First-principles data

* rhombohedral Y<sub>2</sub>ZrO<sub>4</sub>S (R-3m): DFT (r2SCAN) crystal density 5.30 g/cm^3, decomposition energy (negative if stable) 51 meV atom⁻¹, atomization energy per atom 7.08 eV per atom